Calculations on Ga3 Ru1 (P42/mnm, #136) with r2SCAN meta-GGA yield an ab-plane hole mass of 0.38 m_0 and a m*_h,∥c of 0.27 m_0. Calculations on F8 Mn2 Zr1 (I-4, #82) with r2SCAN+U yield an ab-plane hole mass of 6.9 m_0. With r2SCAN+rVV10, we obtain for Cl2 Pd1 Te1 (P-1, #2) an effective mass of holes at an angle of 23° to [11−1] of 0.87 m_0, an effective mass of holes at an angle of 10° to [111] of 3.0 m_0 and an effective mass of holes at an angle of 19° to [1−10] of 5.8 m_0. Calculations on Br8 K1 Sn2 V1 (P-1, #2) with r2SCAN+U+rVV10 yield a hole effective mass at 13° from the normal to the ab plane of 3.4 m_0, an effective mass of holes at an angle of 13° to [110] of 5.6 m_0 and an effective mass of holes at an angle of 8° to [1−10] of 22 m_0. Calculations on Al1 Ba5 O11 Ru2 (Pnma, #62) with r2SCAN meta-GGA yield a m_h* (∥ b) of 23 m_0. With r2SCAN meta-GGA, we obtain for Ca2 Cd1 P2 (Cmc21, #36) an effective hole mass parallel to a of 0.24 m_0, a m_h* (∥ b) of 0.87 m_0 and a m*_h,∥c of 1.6 m_0. With r2SCAN+rVV10, we obtain for C9H9NO2 (P-1) a hole effective mass at 20° from the b axis of 14 m_0, a hole eff. mass (16° from c) of 17 m_0 and a hole mass 18° off the bc-plane normal of 34 m_0. Calculations on Au1 Se2 Y1 (Pmn21, #31) with r2SCAN+rVV10 yield a m_h* (∥ b) of 0.61 m_0, an effective hole mass parallel to a of 0.61 m_0 and a m*_h,∥c of 0.77 m_0. Calculations on Ag1 F2 O2 V1 (P21/m, #11) with r2SCAN meta-GGA yield a hole effective mass at 9° from the normal to the ab plane of 5.0 m_0, a m_h* (∥ b) of 8.0 m_0 and a hole band mass in a direction inclined at 9° to [100] of 12 m_0. Calculations on C12H6Br4 (C2/c, #15) with r2SCAN+rVV10 yield a hole eff. mass (9° from c) of 7.6 m_0, a m_h* (∥ b) of 8.0 m_0 and a hole mass 9° off the bc-plane normal of 34 m_0. Calculations on K2ZnBr4 (P21) with r2SCAN+rVV10 yield a m_h* (∥ b) of 0.54 m_0, a hole band mass in a direction inclined at 7° to [100] of 6.7 m_0 and a hole effective mass at 7° from the normal to the ab plane of 24 m_0. With r2SCAN meta-GGA, we obtain for H1 O3 Po1 Rb1 (P-1, #2) a hole effective mass at 7° from the normal to the ab plane of 1.4 m_0, a hole effective mass at 19° from the b axis of 2.4 m_0 and a hole band mass in a direction inclined at 21° to [100] of 5.7 m_0.